{"compound": "Ba2HgZnO4", "space_group": "P2", "method": "LDA", "electron band mass [m0]": 0.68}
{"compound": "MgCd2HgTe4", "space_group": "Amm2", "method": "GGA-PBE", "electron band mass [m0]": 0.04}